1. [RuF5(OH)]³⁻ trianion in the aqueous phase, octahedral, one unpaired electron: ωB97M-V/SMD//B3LYP-D4 with 12 explicit outer waters intrinsic atomic orbital charge summed over the explicit outer waters -0.78 e
2. aqueous [Ga(CHO2)(H2O)5]²⁺, octahedral, singlet, ligand bound by 1 carboxyl O; ligand, in any protonation state: formate: ωB97M-V/SMD//B3LYP-D4 with 12 explicit outer waters intrinsic atomic orbital charge summed over the explicit outer waters 0.75 e
3. [Mn(C$_2$H$_4$NO$_2$)(H$_2$O)$_4$]+ in aqueous media, octahedral, sextet, ligand bound by 1 amine N and 1 carboxyl O; ligand, in any protonation state: glycinate: ωB97M-V/SMD//B3LYP-D4 with 12 explicit outer waters intrinsic atomic orbital charge summed over the explicit outer waters 0.22 e
4. aqueous [Au(CH$_3$N$_5$)(OH)(H$_2$O)$_2$]²⁺ ion, square planar, singlet, ligand bound by 1 ring N, protonated at ring N; ligand, in any protonation state: 5-aminotetrazolate: ωB97M-V/SMD//B3LYP-D4 with 12 explicit outer waters intrinsic atomic orbital charge summed over the explicit outer waters 0.63 e
5. aqueous [TeF2(OH)2(H2O)], square pyramidal, singlet: ωB97M-V/SMD//B3LYP-D4 with 12 explicit outer waters intrinsic atomic orbital charge summed over the explicit outer waters 0.15 e
6. aqueous [Ga(CH$_3$S)(H$_2$O)$_5$]²⁺ ion, octahedral, singlet, ligand bound by 1 thiol S; ligand, in any protonation state: methanethiolate: ωB97M-V/SMD//B3LYP-D4 with 12 explicit outer waters intrinsic atomic orbital charge summed over the explicit outer waters 0.68 e
7. aqueous [Ce(HSO$_4$)(H$_2$O)$_7$]²⁺ ion, square antiprismatic, doublet, ligand bound by 1 sulfuryl O, protonated at sulfuryl O; ligand, in any protonation state: sulfate: ωB97M-V/SMD//B3LYP-D4 with 12 explicit outer waters intrinsic atomic orbital charge summed over the explicit outer waters 0.64 e
8. aqueous [VOF(H2O)4]⁺, octahedral, doublet: ωB97M-V/SMD//B3LYP-D4 with 12 explicit outer waters intrinsic atomic orbital charge summed over the explicit outer waters 0.50 e